Calculated properties

- HfTa2Te6 (space group C2/m, no. 12), ultrathin sheet, 1-layer: r2SCAN+D3(BJ) formation energy per atom -0.46 eV per atom
- Ag2ClBr (space group Fmm2): r²SCAN formation energy per atom -0.52 eV per atom
- SrScP (space group P4/nmm, no. 129): PET-OMAD-S (machine-learned potential) formation energy per atom -0.95 eV per atom
- Mg3HfPd4 (space group P4/mmm): WC (remark: doubtful: it includes the strain energy of another functional's geometry) formation energy per atom -0.71 eV per atom
- InAuZrTe3 (space group Cmcm, no. 63): PET-OMat-S (machine-learned potential) formation energy per atom -0.52 eV per atom
- Zr4Ag3Pd5Sn4 (space group P-43m, no. 215): rVV10 (remark: doubtful: it includes the strain energy of another functional's geometry) formation energy per atom -0.44 eV per atom
- RhPd4Pt4 (space group Cm, no. 8): PET-OMat-S (machine-learned potential) formation energy per atom -0.02 eV per atom
- Y2Cr2CoAl (space group C2/m, no. 12): GGA-PBEsol formation energy per atom 0.03 eV per atom
- W3Ag (space group Immm, no. 71): r²SCAN formation energy per atom 0.61 eV per atom
- TaCo4Ga3 (space group I4/mmm, no. 139): HSE (remark: doubtful: it includes the strain energy of another functional's geometry) formation energy per atom -0.27 eV per atom
- GeScBiTe4 (space group I-4m2, no. 119): vdW-DF3-opt1 formation energy per atom -0.41 eV per atom
- Cd2Hg3Se2TeS2 (space group Pm, no. 6): AM05 (remark: doubtful: it includes the strain energy of another functional's geometry) formation energy per atom -0.35 eV per atom